r²SCAN+rVV10 gives the etch step (*O)3SiF + CH3F(g) → (*O)2SiF2 + *OCH3 (CH3F breaking the Si-O back bond) on noncrystalline SiO₂ surface with 4.1 OH per 100 Å² (site: Si, initial bonds: F 1.58 Å, O 1.60 Å, O 1.61 Å, O 1.63 Å, bond broken: 1.63 Å, cell area: 1.45 nm²) (remark: one patch of a glass that a learned potential made; one site of one small amorphous model; the reference surface relaxed to a lower form; the surface is metastable, as it has a lower form) a Si-F distance at the transition state (a bond that the reaction forms) of 1.77 Å, a O-C distance at the transition state (a bond that the reaction forms) of 2.22 Å, a fluorine–carbon separation in the transition state for the bond that breaks of 2.09 angstrom, a silicon–oxygen separation in the transition state for the bond that breaks of 1.72 angstrom and a TS imaginary frequency (lower bound) of 474 cm-1.